Computed values

In_Cu substitutional defect in amorphous Cu$_{50}$Zr$_{50}$, mean of the per-site values by RPBE on r²SCAN geometries (remark: not checked against measurements; a learned potential made the glass; only 1 site gave a value; sites were chosen for an easy hop of the host's atom) => E$_{bind}$ to an adjacent Cu vacancy (> 0 for attraction) 0.55 eV